1. Si(111), with one OH on each top Si atom, etch step (*Si)3Si(OH) + HF(g) → (*Si)3SiF + H2O(g) (HF replacing OH), 1.15 nm² slab cell: rev-vdW-DF2//r2SCAN+rVV10 (remark: r2SCAN+rVV10 missed its lab check on barriers) energy barrier from the adsorbed state 0.76 eV, transition-state energy relative to the separated reactants 0.00 eV, reverse barrier from the adsorbed products 0.56 eV
2. HfZrO4 [Pc], Cu on Hf's site, polar orthorhombic phase, Hf and Zr in alternate (001) planes, charge -2, spin 1/2, about C1 symmetry, nucleus: O with 2 Zr at 2.12 to 2.26 Å and 2 Hf at 2.13 to 2.25 Å, 4.45 Å from the atom with the most spin: DFT-HSE06 ¹⁷O isotropic hyperfine coupling constant -1.51 MHz, uniaxial hyperfine constant b of the oxygen-17 nucleus (A∥ = a + 2b) -0.68 MHz, nuclear quadrupole coupling constant of ¹⁷O -1.53 MHz, quadrupole asymmetry parameter 0.46, spin density integrated over the atom's Voronoi cell 0.004 electrons, p-orbital spin population in the atom's PAW sphere 0.003 electrons
3. gas-phase dissociation Sn(allyl)Me3 → SnMe3 + allyl: ωB97M-V//ωB97X-D3(BJ) (remark: not checked against measurements) bond dissociation energy at 0 K 2.34 eV
4. t-Hf0.5Zr0.5O2:Ba (P42/nmc) with 3.12% Ba on the cation sublattice and 1.56% charge-compensating V_O on the O sublattice, fully relaxed, single Zr16Hf15BaO63 SQS: r2SCAN+rVV10 (remark: not checked against measurements; the tetragonal cell is distorted, and is tetragonal only on average) tr(ε_∞)/3 4.91
5. pseudomorphic palladium on gold (110): DFT-PBEsol (remark: the same calculation in r2SCAN+rVV10 missed its lab check on wetting) ΔE per atom for adding monolayer 1 from unstrained bulk metal (< 0 for wetting) 0.20 eV, energy per atom to add ML 2, referenced to strain-free bulk metal 0.26 eV, energy per atom to add ML 3, referenced to strain-free bulk metal 0.05 eV, change in surface energy on adding the first monolayer, relative to the bulk metal 0.28 J/m², binding energy per atom of the first monolayer relative to free atoms (positive = bound) 4.24 eV, energy per atom for the first ML to go subsurface, under the outermost substrate layer -0.26 eV
6. gaseous SeF5, name: selenium pentafluoride: ωB97X-D3(BJ) zero-point energy correction 0.340 eV, lowest harmonic wavenumber ν̃_min 174 1/cm, highest harmonic frequency 778 1/cm
7. gaseous Cu(NH2), name: amidocopper: ωB97X-D3(BJ) zero-point energy correction 0.658 eV
8. Ir [Fm-3m], intrinsic stacking fault on (111): RPBE on r2SCAN geometries planar fault energy 357 mJ/m²
9. the aqueous cleavage of the Si-O bond of Si(CH3)(OH)2-OSi(OH)3 (a cluster model of a low-k organosilicate) by water, 3 further explicit waters, in pure water, associative path: LC-ωPBE-D3(BJ)/SMD//B3LYP-D4 (remark: this method missed its lab check) Gibbs free energy of the reactant complex relative to the separated reactants at 25 °C 5.2 kJ/mol, Gibbs energy of the addition intermediate at 25 °C measured from the isolated reactants 100.5 kJ/mol, ΔG_PC relative to isolated reactants (T = 25 °C) 24.7 kJ/mol
10. isolated system of one neutral beryllium atom and one neutral platinum atom, lowest-energy electronic state found: scalar-relativistic r2SCAN energy spacing of the two most stable electronic configurations identified at an interatomic distance of 0.15 Å 0.32 eV, energy spacing of the two most stable electronic configurations identified at an interatomic distance of 0.2 Å 0.19 eV, energy spacing of the two most stable electronic configurations identified at an interatomic distance of 0.25 Å 0.12 eV, energy spacing of the two most stable electronic configurations identified at an interatomic distance of 0.3 Å 0.12 eV, energy spacing of the two most stable electronic configurations identified at an interatomic distance of 0.35 Å 0.48 eV, energy spacing of the two most stable electronic configurations identified at an interatomic distance of 0.4 Å 0.77 eV
11. gas-phase dissociative electron attachment e⁻ + SiPh(OMe)2 → SiPh(OMe)⁻ + OCH3: B2GP-PLYP-D3(BJ)//ωB97X-D3(BJ) (remark: not checked against measurements) thermodynamic energy threshold E_thr at 0 K 2.81 eV
12. amorphous InGaZnO4 of low density (5.53 g/cm³), Zn atom (with a share of the trapped electrons; neighbours O at 1.97, 2.17 and 2.19 Å; nearest metal Zn at 2.43 Å; 3.58 Å from the defect) at interstitial H (charge -1; as a hydroxyl; nearest metals Zn at 2.6 Å, In at 2.8 Å, Ga at 2.9 Å, Ga at 2.9 Å and In at 3.1 Å): LAK ΔSCF on r2SCAN geometries (remark: not checked against measurements; a learned potential made the glass; it may ionize in a larger cell; metals trap two of the electrons, and in HSE06 such forms are almost never as stable as charge +1; without the cell's charged background, about 0.2 eV higher per unit of positive charge) E_B(Zn 2p) − ⟨E_B(Zn 2p, defect-free film)⟩ -0.62 eV
13. pristine W(110), ZrCl4 adsorbed on a full inhibitor layer of butanethiol (bound by BuSH → C4H9* + S* + ½ H2; 2.7 per nm²), less one molecule per cell,, in-plane cell area 1.48 nm²: transition-state theory on rev-vdW-DF2//r2SCAN+rVV10 (remark: not checked against measurements; with estimated vibrations) activation energy of non-dissociative desorption at 250 °C (Arrhenius) 2.21 eV, log10[k_des,mol (s⁻¹)] at 150 °C -8.6, log10[k_des,mol (s⁻¹)] at 250 °C -3.6, log10[k_des,mol (s⁻¹)] at 350 °C -0.2
14. Co(0001), with a full layer of H in fcc hollows, surface Co atom (bonded to 3 H and 9 Co; level with the surface's top heavy atom; one of 16 alike): r2SCAN ΔSCF on r2SCAN+rVV10 geometries (remark: about the mean of a spin-split line) Co 2p3/2 relative binding energy (substrate line set to zero) -0.05 eV, initial-state term of ΔE_B(Co 2p3/2) relative to the substrate line 0.10 eV, Co 2p3/2 final-state shift vs. the substrate line -0.15 eV
15. ScCd3 [P63/mmc, no. 194], r2SCAN lattice parameters and atomic positions: DFT-HSE06 (ρ₀λ)_a, constant mean free path 15.7 ×10⁻¹⁶ Ω m², (ρ₀λ)_c, constant mean free path 13.0 ×10⁻¹⁶ Ω m², resistivity times electron mean free path (same λ for all states, from the directional mean of the conductivity) 14.7 ×10⁻¹⁶ Ω m²
16. TiCp2Cl2 adsorbed on hydroxylated α-Al2O3(0001), with 15.3 bridging OH per nm², coverage 0.73 per nm², intact: r2SCAN+rVV10 q_ads (Bader, net) -0.01 e, E_vac(after adsorption) − E_vac(before adsorption) 0.63 eV